Q: What does rev-vdW-DF2 give for a sheet of Ge2SSe (P21/m) (2 layers) (remark: doubtful)?
A: The cleavage energy is 0.5 J m-2.

Q: What does MACE-MPA-0+D3(BJ) (machine-learned potential) give for a 2D slab of monoclinic ordered Hf0.4Zr0.2Ti0.4S2 (C2, no. 5) (1 layer)?
A: The cleavage energy is 0.4 J m-2.